Task: estimate the r²SCAN with HSE06 band edges result for Sc on Y's site in YSc3O6 (P21/m) (in the growth that favours it most) (remark: further charges may be stable).
Answer: formation energy (E<sub>F</sub> = E<sub>g</sub>/2) 0.60 eV

Q: What does r²SCAN with HSE06 band edges give for Hg<sub>Ag</sub> in AgAlHg<sub>2</sub>S<sub>4</sub> (No. 121) (in the growth environment that most promotes this defect)?
A: The formation energy (E<sub>F</sub> = E<sub>g</sub>/2) is -0.35 eV.